{"formula": "adsorbate-free Ge(001)-(2×1)", "case": "neutral C atom on Ge's site, 1.28 nm² simulation cell", "xc": "r²SCAN+rVV10", "mean C-host bond distance (C in the 6th atomic layer) [angstrom]": 2.09, "mean length of the C atom's bonds to the host (in the ninth atomic layer) [Å]": 2.10}
{"formula": "H-covered GaP(001)-2×2", "case": "neutral C atom on P's site, one H on each dimer, 1.18 nm² cell", "xc": "r²SCAN+rVV10", "mean length of the C atom's bonds to the host (in the top atomic layer (a covered site)) [Å]": 2.00, "mean length of the C atom's bonds to the host (in the top atomic layer (a threefold site next to one anion)) [Å]": 1.94, "average bond length between C in the third atomic layer and its host neighbors [angstrom]": 2.00, "mean length of the C atom's bonds to the host (in the fifth atomic layer) [Å]": 2.02, "mean length of the C atom's bonds to the host (in the seventh atomic layer) [Å]": 2.01, "mean length of the C atom's bonds to the host (in the ninth atomic layer) [Å]": 2.02}
{"formula": "clean Si(001)-2×1, with its top layer of Sb", "case": "reaction C (adatom) + Sb (top layer) → C (top layer) + Sb (adatom) (incorporation of an adatom), 2.36 nm² cell", "xc": "r²SCAN+rVV10", "remark": "includes a rearrangement of the surface", "average distance from the top-layer C atom to its bonded host neighbors [angstrom]": 1.94}
{"formula": "Ga-adatom-stabilized clean GaN(0001)-(2×2) surface", "case": "neutral C atom on N's site, 1.05 nm² simulation cell", "xc": "r²SCAN+rVV10", "remark": "the polar slab has an unscreened field", "mean C–host bond distance with C in the 2nd atomic layer [angstrom]": 1.95, "mean length of the C atom's bonds to the host (in the fourth atomic layer) [Å]": 1.96, "mean C-host bond distance (C in the 6th atomic layer) [angstrom]": 1.92}
{"formula": "H-covered Si(001)-2×1", "case": "neutral C atom on Si's site, 2.36 nm² simulation cell", "xc": "r²SCAN+rVV10", "mean bond distance from C in the top atomic layer to neighbouring host atoms [angstrom]": 1.97, "mean C–host bond distance with C in the 2nd atomic layer [angstrom]": 1.97, "mean length of the C atom's bonds to the host (in the third atomic layer (between the dimer rows)) [Å]": 2.02, "mean length of the C atom's bonds to the host (in the third atomic layer (under a dimer row)) [Å]": 1.98, "mean length of the C atom's bonds to the host (in the fourth atomic layer (between the dimer rows)) [Å]": 2.02, "mean length of the C atom's bonds to the host (in the fourth atomic layer (under a dimer row)) [Å]": 1.98}